According to DFT (PBEsol), Cl diffusion along the Σ11 (113)[1-10] symmetric tilt grain boundary in fcc Cu (remark: the same calculation in r2SCAN missed its lab check) has an energy of the substitutional Cl above the most stable state of Cl there of 0.00 eV, an energy of the pair of substitutional Cl and a vacancy on Cu sites above the most stable state of Cl there of 0.30 eV and an energy of the Cl interstitial or interstitialcy above the most stable state of Cl there of 1.35 eV. At the DFT (r2SCAN) level, Cl diffusion along the coincidence interface of Cu(111) with Si-terminated 3C-SiC(111) (matched at 13:9 surface cells, rotated by 13.9°, SiC strained by -1.4% and -1.4%) (remark: this method missed its lab check; an idealized interface) shows an energy of the substitutional Cl above the most stable state of Cl there of 0.00 eV, an energy of the pair of substitutional Cl and a vacancy on Cu sites above the most stable state of Cl there of 0.12 eV and an energy of the Cl interstitial or interstitialcy above the most stable state of Cl there of 2.14 eV. At the RPBE level, Cl transport along the Σ11 (113)/[1-10] symmetric tilt grain boundary in face-centred cubic Au (remark: the same calculation in r2SCAN missed its lab check) shows an energy of the substitutional Cl above the most stable state of Cl there of 0.27 eV, an energy of the pair of substitutional Cl and a vacancy on Au sites above the most stable state of Cl there of 0.00 eV and an energy of the Cl interstitial or interstitialcy above the most stable state of Cl there of 1.50 eV.